First-principles data

Within r2SCAN+rVV10, Nb3SiC (space group Cmcm, orthorhombic) is found to have a B_0 of 235 GPa.
TiAl3-type Ga3Nb was studied in r2SCAN, where its B_0 equals 137 GPa.
Within r2SCAN+rVV10, Ca10Sb4O3 (space group I4/mmm, tetragonal) is found to have a B_0 of 57 GPa.
CuCa2Si (space group R3m, rhombohedral) was studied in r2SCAN, where its B_0 equals 31 GPa.
Within r2SCAN+rVV10, Y3CBi (space group Pm-3m, cubic) is found to have a B_0 of 82 GPa.
Nb3TeI7 (space group R3m, rhombohedral) was studied in r2SCAN+rVV10, where its B_0 equals 28 GPa.
HgMg2Te3 (space group Cmc21, orthorhombic) was studied in r2SCAN, where its B_0 equals 38 GPa.
Ni4O(PO4)2 (space group P21/c) was studied in r2SCAN+U, where its B_0 equals 142 GPa.
Within r2SCAN, TiAlN2 (space group P4/mmm, tetragonal) is found to have a B_0 of 279 GPa.
Al6Zn3Ca2 (space group P-62m, hexagonal) was studied in r2SCAN, where its B_0 equals 66 GPa.
Na2ZnSiO4 (space group Pc) was studied in r2SCAN+rVV10, where its B_0 equals 87 GPa.
BiTl5 (space group C2/m, monoclinic) was studied in r2SCAN+rVV10, where its B_0 equals 36 GPa.
Within r2SCAN, AgBaGe (space group Imm2, orthorhombic) is found to have a B_0 of 45 GPa.
211 MAX phase AlHf2C was studied in r2SCAN, where its B_0 equals 145 GPa.
Hf3Se2 (space group I4/mmm, tetragonal) was studied in r2SCAN+rVV10, where its B_0 equals 69 GPa.
Within r2SCAN+rVV10, Y2AlTe (space group Cmcm) is found to have a B_0 of 67 GPa.